DFT results

F on O's site next to interstitial N in monoclinic HfO2 in P21/c (charge +1, spin 1/2, on the O site with 3 Hf at a mean 2.08 Å, about C1 symmetry, nucleus: Hf with 7 O at 2.07 to 2.29 Å and 1 N at 2.27 Å, 2.27 Å from the atom with the most spin) was studied in HSE06 hybrid DFT (remark: this charge is never the stable one; the isotropic part lacks core polarization), where its ¹⁷⁷Hf Fermi contact hyperfine interaction equals -12.0 MHz and its axial part (A∥ − A_iso)/2 of the ¹⁷⁷Hf hyperfine tensor equals -0.27 MHz.